Calculated properties

BaBi4CaMn4 (space group Pm)
functional: PET-OMat-S (machine-learned potential)
remark: not the ground state
E_f: -0.06 eV/atom

Al2Ga3In2P7 (space group R3m)
functional: optB88-vdW
remark: doubtful: it includes the strain energy of another functional's geometry
E_f: -0.42 eV/atom

ReTe2 (space group P63/mmc)
functional: rev-vdW-DF2
E_f: 0.21 eV/atom

BaMgAg2Ta2O8 (space group P-3)
functional: PBEsol
E_f: -2.29 eV/atom

CuO3Sn2 (space group Pmmn)
functional: rev-vdW-DF2
E_f: -1.12 eV/atom

C5HfMo2Si2 (space group P3m1)
functional: revTPSS
remark: doubtful: it includes the strain energy of another functional's geometry
E_f: 0.07 eV/atom

MgPb3Sr2 (space group Cm)
functional: LDA
E_f: -0.51 eV/atom

CdBi2S4 (space group C2/m)
functional: mBEEF
remark: doubtful: it includes the strain energy of another functional's geometry
E_f: -0.42 eV/atom

PdSe (space group P6_3/mmc)
functional: RPA@r2SCAN
E_f: -0.26 eV/atom

FNZn2 (space group Fd-3m)
functional: PET-MAD-S 1.6 (machine-learned potential)
E_f: -0.88 eV/atom

NiSb2W (space group P6_3/mmc)
functional: SCAN
remark: doubtful: it includes the strain energy of another functional's geometry
E_f: 0.24 eV/atom

Al3SSe3 (space group R-3m)
functional: LDA
remark: doubtful: it includes the strain energy of another functional's geometry
E_f: -0.81 eV/atom

Ti2InC (space group R3m)
functional: PBEsol
E_f: -0.74 eV/atom

FeNiPd (space group Ama2)
functional: PET-OMat-S (machine-learned potential)
E_f: -0.03 eV/atom

Pb5Se2Te5Zn2 (space group R3m)
functional: MACE-MPA-0 (machine-learned potential)
E_f: -0.38 eV/atom

BiSSbTe2 (space group Imm2)
functional: AM05
remark: doubtful: it includes the strain energy of another functional's geometry
E_f: -0.05 eV/atom